Simulation summary

pristine (100) surface of TiN, Mo(CO)6 adsorbed on a full inhibitor layer of 2,2,6,6-tetramethyl-3,5-heptanedione (enol) (bound by Hthd → C11H19O2* + ½ H2; 1.7 per nm²), 1.78 nm² periodic slab, gas held at 10 Pa / transition-state theory on optB88-vdW//r2SCAN+rVV10 (remark: not checked against measurements; its electronic state is in doubt; with estimated vibrations) / base-10 logarithm of the equilibrium fractional coverage of the intact adsorbate at 250 °C, without reactions -7.1
H-passivated Si(110) with a single H bonded to every outermost Si atom, tricarbonyl(2,3-dimethylbutadiene)ruthenium adsorbed, 1.25 nm² periodic slab, gas held at 10 Pa / transition-state theory on optB88-vdW//r2SCAN+rVV10 (remark: not checked against measurements) / base-10 logarithm of the equilibrium fractional coverage of the intact adsorbate at 250 °C, without reactions -8.6
OH-terminated amorphous TiO2 (4.1 OH per nm²) carrying O-Ru(C5H5)* formed via O-H* + RuCp2 → O-Ru(C5H5)* + CpH, H2 adsorbed, 1.46 nm² periodic slab, gas held at 10 Pa / transition-state theory on optB88-vdW//r2SCAN+rVV10 (remark: not checked against measurements; includes a rearrangement of the surface; one patch of a glass that a learned potential made) / base-10 logarithm of the equilibrium fractional coverage of the intact adsorbate at 250 °C, without reactions -8.1
bare W(110), tetraisopropoxohafnium adsorbed on a full inhibitor layer of aniline (bound by aniline → C6H6N* + ½ H2; 2.7 per nm²), less one molecule per cell,, 1.48 nm² cell, gas at 10 Pa / transition-state theory on rev-vdW-DF2//r2SCAN+rVV10 (remark: not checked against measurements; with estimated vibrations) / base-10 logarithm of the equilibrium fractional coverage of the intact adsorbate at 250 °C, without reactions -8.6
α-cristobalite SiO2(101) with 4.9 Cl per nm², tetrakis(ethylmethylamido)hafnium adsorbed, 1.63 nm² cell, gas at 10 Pa / transition-state theory on ωB97M-V//r2SCAN+rVV10 (remark: not checked against measurements) / base-10 logarithm of the equilibrium fractional coverage of the intact adsorbate at 250 °C, without reactions -8.5
amorphous HfO2 with 6.7 OH per nm², diethylzinc adsorbed on a full inhibitor layer of aniline (bound by aniline + OH* → C6H6N* + H2O; 4.2 per nm²), less one molecule per cell,, 1.19 nm² cell, gas at 10 Pa / transition-state theory on rev-vdW-DF2//r2SCAN+rVV10 (remark: not checked against measurements; one patch of a glass that a learned potential made; with estimated vibrations) / base-10 logarithm of the equilibrium fractional coverage of the intact adsorbate at 250 °C, without reactions -8.3
amorphous Si3N4 with 4.3 NH2 and 4.3 NH per nm², carrying the product of Ru(PhEt)(Et-chd) → Ru(PhEt)* + Et-chd, H2 adsorbed, 1.16 nm² periodic slab, gas held at 10 Pa / transition-state theory on optB88-vdW//r2SCAN+rVV10 (remark: not checked against measurements; includes a rearrangement of the surface; one patch of a glass that a learned potential made; the precursor's own reaction is doubtful; the reference surface relaxed to a lower form; the slab has a lower form) / base-10 logarithm of the equilibrium fractional coverage of the intact adsorbate at 250 °C, without reactions -8.1
model ruthenium native oxide, disordered RuO2 on Ru(0001), OH density 3.8 per nm², tetrakis(dimethylamido)hafnium adsorbed on a full inhibitor layer of bis(dimethylamino)dimethylsilane (bound by SiMe2(NMe2)2 + H* → SiC4H12N* + C2H7N; 1.9 per nm²), 1.57 nm² periodic slab, gas held at 10 Pa / transition-state theory on optB88-vdW//r2SCAN+rVV10 (remark: not checked against measurements; a surface atom is drawn up, over an unknown barrier; its electronic state is in doubt; one patch of a glass that a learned potential made; with estimated vibrations) / base-10 logarithm of the equilibrium fractional coverage of the intact adsorbate at 250 °C, without reactions -8.3
clean ruthenium (0001) surface, H2O adsorbed on a full inhibitor layer of N,N-dimethylaniline (bound by PhNMe2 → C8H10N* + ½ H2; 1.9 per nm²), 1.57 nm² periodic slab, gas held at 10 Pa / transition-state theory on rev-vdW-DF2//r2SCAN+rVV10 (remark: r2SCAN+rVV10 missed its lab check on layers' densities and losses) / base-10 logarithm of the equilibrium fractional coverage of the intact adsorbate at 250 °C, without reactions -7.0
amorphous WO3 with an OH density of 4.1 nm⁻², as a model of native W oxide, HfCl4 adsorbed on a full inhibitor layer of trimethoxy(propyl)silane (bound by Si(nPr)(OMe)3 + H* → SiC5H13O2* + CH4O; 2.0 per nm²), less one molecule per cell,, 1.46 nm² periodic slab, gas held at 10 Pa / transition-state theory on rev-vdW-DF2//r2SCAN+rVV10 (remark: not checked against measurements; one patch of a glass that a learned potential made; with estimated vibrations) / base-10 logarithm of the equilibrium fractional coverage of the intact adsorbate at 250 °C, without reactions -1.1
clean copper (111) surface, bis(cyclopentadienyl)nickel adsorbed on a full inhibitor layer of aniline (bound by aniline → C6H6N* + ½ H2; 5.4 per nm²), less one molecule per cell,, 1.48 nm² periodic slab, gas held at 10 Pa / transition-state theory on optB88-vdW//r2SCAN+rVV10 (remark: not checked against measurements; with estimated vibrations) / base-10 logarithm of the equilibrium fractional coverage of the intact adsorbate at 250 °C, without reactions -6.5
clean cobalt (0001) surface, bis(ethylcyclopentadienyl)ruthenium adsorbed on a full inhibitor layer of trimethoxy(propyl)silane (bound by Si(nPr)(OMe)3 → SiC6H15O3* + ½ H2; 1.4 per nm²), less one molecule per cell,, 1.47 nm² periodic slab, gas held at 10 Pa / transition-state theory on r2SCAN+rVV10 (remark: not checked against measurements; with estimated vibrations) / base-10 logarithm of the equilibrium fractional coverage of the intact adsorbate at 250 °C, without reactions -1.5